First-principles data

formula	system	theory	remark	result
a Si dangling bond (backed by three N) with added O near the interface of Si3N4 on the polar faces of GaN	1.0 Å into the amorphous Si3N4 from interface 2, the N face, (000-1), of GaN against Si3N4	HSE06	one site in one model; a metastable level; a lower structure may be missing; the passivant also bonds to other atoms; this method missed its lab check	(0/-1) charge transition level above the VBM of GaN 0.67 eV
N vacancy near the interface of a SiO₂ layer on the polar faces of GaN	3.2 Å into the GaN from interface 2 (N-face (0001̄) GaN against SiO₂), site bonded to 4 Ga	TASK	one site in one model; a metastable level in HSE06; not converged with the cell's size; the same calculation in HSE06 missed its lab check	(+3/+2) charge transition level above the VBM of GaN 0.47 eV; (+2/+1) charge transition level above the VBM of GaN 0.54 eV
Ga vacancy near the GaN(0001)/Al₂O₃ interface	depth 3.4 Å in the GaN, Ga-polar (0001) face against Al₂O₃, interface 1	TASK	one site in one model; one charge is only metastable; the defect moves or rebonds away from this site; includes a wider rearrangement of the stack; the same calculation in HSE06 missed its lab check	(+4/+3) charge transition level above the VBM of GaN -0.14 eV
O_i near the Al₂SiO₅/GaN(0001) interface	1.3 Å into the GaN from interface 2, the N face, (000-1), of GaN against Al2SiO5, bonded to 4 Ga at charge +2, bonded to 3 Ga at charge -2	HISS	one site in one model; a metastable level in HSE06; includes a wider rearrangement of the stack; the same calculation in HSE06 missed its lab check	(0/-1) charge transition level above the VBM of GaN 3.15 eV; (-1/-2) charge transition level above the VBM of GaN 2.88 eV